With r2SCAN + spin-orbit coupling, we obtain for conduction-band electrons in Na2BaMg(PO4)2 (#147) a Seebeck coefficient at 300 K (doping 1e+18 per cm³) of -396 μV/K, a Seebeck coefficient at 300 K (doping 1e+19 per cm³) of -206 μV/K and a Seebeck coefficient at 300 K (doping 1e+20 per cm³) of -64 μV/K.